Computed values

HSE06 gives In substituting for Ag (4-fold site) in Sr2Ag3ZnAl4 (C222) (1 in 9) a DOS within ~0.4 eV of EF of 0.381 states/eV per atom.